DFT results

| formula | system | method | remark | result |
|---|---|---|---|---|
| amorphous In-Zn oxide (In:Zn = 1:2) | O atom (bonded to 4 Zn at 1.95 to 2.02 Å), defect-free, quenched sample 4 | r2SCAN with semicore states | such values missed their lab check; a learned potential made the glass | ¹⁷O quadrupolar coupling constant C_Q -2.42 MHz |
| SiO2/4H-SiC(11-20) system with nitrogen incorporation | Si atom (bonded to 1 H at 1.49 Å and 4 O at 1.67 to 1.75 Å; bonded to the added H; 3.5 Å into the amorphous SiO2 from the interface) at interstitial H (charge -1; 3.5 Å into the amorphous SiO2 from the interface) in a stack | HSE06 | one small model of the interface | q_IAO(Si) in the ground state 1.53 e |
| aqueous-phase scission of the silicon–oxygen bond in SiF3-OSi(OH)3 (a molecular model for SiO2) by H3PO4 | 6 extra explicit H2O, [etchant] = 1 M, associative pathway | PBE0-D3(BJ)/SMD//B3LYP-D4 | this method missed its lab check | G_rel of TS4 (Si-O scission, H transfer, T = 25 °C, isolated reactants as zero) 42.7 kJ mol⁻¹; G_rel of the product complex (25 °C, reference: infinitely separated reactants) 17.8 kJ mol⁻¹ |
| m-HfO2 | N-Ta pair (N_O–Ta_Hf), O site, CN = 4 (Hf), d_avg = 2.20 Å, M = 1 μB (q = +1), 0 μB (q = 0), metastable at q = +1 | r2SCAN | one charge is never the lowest (negative U); this method missed its lab check | ε(+/0) − E_v 0.54 eV; E_c − ε(+/0) 4.05 eV |